First-principles data

Within MACE-MPA-0 (machine-learned potential), Zr₂Sc₂Co₃Ga (P4mm) (2 + 2 superlattice) is found to have a Debye temperature ΘD from the average sound velocity of 334.2 K.
Ir₂PtNi (I-4m2) was studied in DFT (PBEsol), where its Debye temperature ΘD from the average sound velocity equals 392.3 K.